Computed values

Calculations on a neutral oxygen vacancy in Li3BiZn2O6 (space group C2/m) (oxygen chemical potential at its upper limit) with r²SCAN yield a ΔE_f of 2.0 eV.
Calculations on Ba3In2Sn2Cl2 (space group P63/mmc) with r2SCAN+rVV10 yield a G-modulus of 21 GPa and a Young's modulus (Y) of 52 GPa.